First-principles data

Calculations on C₇H₈Cl₂O₄ [C2] with r²SCAN+D3(BJ) (remark: doubtful) yield a mean electron effective mass of 4.95 m_e.